Crystal  Space group  System  Method  Remark  Result
Zn₂Zr₃Sc₂  R3m  -  HSE03  -  calculated band gap 0.0 eV
Ni6Zn2N  -  (111) film, about 12 Å thick (on the ordered crystal's own axes), with Cu for the outermost Ni  PBEsol  -  mean distance to the nearest neighbour 2.015 Å; height between the outermost atoms 10.56 Å; distance from a replaced site to the nearest atom of the rest of the film 1.903 Å
half-Heusler RhMnSb(110) surface  -  4.2 Å film  HSE06  -  net moment 1.4 μB/atom
antifluorite Li₂O(110) surface  -  8.1 Å film  PBEsol  -  ionization energy 4.9 eV
AgBF₅  P4/n  O_F (2-fold site), 5% O  LDA  -  density of states within about 0.4 eV of the Fermi level 0.258 states/eV per atom
GaPtGe(110) surface  F-43m  10.5 Å film  v2-sregTM  -  work function 4.8 eV
PdNa₂H₆(111) surface  Fm-3m  8.3 Å film  r2SCAN  -  ionization energy 6.0 eV
Hg₂Au₃AgO₈  P-1  -  MACE-MPA-0 (machine-learned potential)  -  bulk modulus 83 GPa
ordered Hg₀.₇₅Zn₀.₂₅S  P-43m  neutral V_S, 32-atom cell, from the pure elements  r2SCAN  -  defect formation energy 1.6 eV
GaBAsSb  Pmm2  neutral Ga_Sb, 32-atom cell, from the pure elements  r2SCAN  -  defect formation energy -0.2 eV
Ga₂InTe₃  C2/m  -  PET-OMAD-S+D3(BJ) (machine-learned potential)  -  shear modulus (Hill average) 16.32 GPa; Young's modulus (Hill average) 41.67 GPa; Poisson's ratio (Hill average) 0.277
SnLa₂Ge₂  P4/mbm  Sb_Sn, 1 in 6  r2SCAN  -  density of states within about 0.4 eV of the Fermi level 0.438 states/eV per atom
SnSi₆C  Cm  -  rev-vdW-DF2  doubtful: it includes the strain energy of another functional's geometry  energy of formation 0.2 eV/atom
ordered Ta₀.₅Nb₀.₅MoS₄  Pmm2  neutral V_Mo (site 1 of 2), 24-atom cell, from the pure elements  HSE06+D3(BJ)  doubtful: it includes the strain energy of another functional's geometry  defect formation energy 7.7 eV
ZnSnCdO₃(010) surface  P2₁/m  6.6 Å film  SevenNet-l3i5 (machine-learned potential)  -  surface energy 0.4 J/m2
Al₈Fe₄Ca  I4/mmm  neutral V_Fe, 26-atom cell  vdW-DF-cx  -  density of states within about 0.4 eV of the Fermi level 0.641 states/eV per atom; spin polarisation near the Fermi level -27.89 %; net spin moment of the cell 9.427 μB; largest spin moment on one atom 1.733 μB